{"formula": "monoclinic HfO2(-111), initially bare, with O replaced by S at 6.9 per nm²", "case": "recoil ejection of HfS from the surface, recoil of 16.34 eV along the outward normal given to the entire HfS group with the ligands it shares with neighbours, 4 Hf–S and 1 S–Hf surface bonds, Hf 1.21 Å beneath the top atom, cell area 1.31 nm², 0 K, one trajectory", "xc": "r2SCAN molecular dynamics", "angle of its flight from the normal (as the HfS3 comes clear) [degrees]": 29, "kinetic energy of its lateral motion (as the HfS3 comes clear) [eV]": 0.32, "kinetic energy of its rotation and vibration (as the HfS3 comes clear) [eV]": 1.10, "kinetic energy of the slab (as the HfS3 comes clear) [eV]": 1.20, "largest displacement in the slab (as the HfS3 comes clear) [Å]": 0.89}
{"formula": "α-quartz SiO2(0001) with 9.7 geminal silanols per nm², then modified (OH replaced by Cl: 0.7 per nm²)", "case": "recoil ejection of SiCl(OH) from the surface, kick along the outward normal to the group SiCl(OH) as a whole, which has 2 Si-O bonds to the surface and whose Si lies 1.60 Å below the highest atom, 1.44 nm² cell at 0 K, one trajectory after a recoil of 21.83 eV", "xc": "r2SCAN molecular dynamics", "angle of its flight from the normal (as the SiO(OH) comes clear) [degrees]": 29, "kinetic energy of its lateral motion (as the SiO(OH) comes clear) [eV]": 0.08, "kinetic energy of its rotation and vibration (as the SiO(OH) comes clear) [eV]": 0.65, "kinetic energy of the slab (as the SiO(OH) comes clear) [eV]": 4.54, "largest displacement in the slab (as the SiO(OH) comes clear) [Å]": 2.00}
{"formula": "initially bare α-Al2O3(0001), then modified (O replaced by 2 F: 10.2 per nm²)", "case": "recoil ejection of AlF from the surface, kick along the outward normal to the group AlF as a whole with ligands that it shared with its neighbours, which has 1 Al-O, 3 Al-F and 1 F-Al bonds to the surface and whose Al lies 2.74 Å below the highest atom, 1.37 nm² cell at 0 K, one trajectory after a recoil of 19.17 eV", "xc": "r2SCAN molecular dynamics", "angle of its flight from the normal (as the AlF3 comes clear) [degrees]": 19, "kinetic energy of its lateral motion (as the AlF3 comes clear) [eV]": 0.05, "kinetic energy of its rotation and vibration (as the AlF3 comes clear) [eV]": 2.21, "kinetic energy of the slab (as the AlF3 comes clear) [eV]": 4.21, "largest displacement in the slab (as the AlF3 comes clear) [Å]": 4.09}
{"formula": "(110)-oriented aluminum with 8.9 × 10¹⁴ bromine atoms/cm² added to its bare surface", "case": "recoil ejection of Br from the surface, 2.707 eV primary knock-on atom Br in the topmost position, 1 Br–Al bond to the slab, directed along the normal toward vacuum, 0.90 nm² cell, 0 K, one simulation", "xc": "r2SCAN molecular dynamics", "angle of its flight from the normal (as the Br3Al comes clear) [degrees]": 29, "kinetic energy of its lateral motion (as the Br3Al comes clear) [eV]": 0.03, "kinetic energy of its rotation and vibration (as the Br3Al comes clear) [eV]": 0.71, "kinetic energy of the slab (as the Br3Al comes clear) [eV]": 0.47, "largest displacement in the slab (as the Br3Al comes clear) [Å]": 1.06}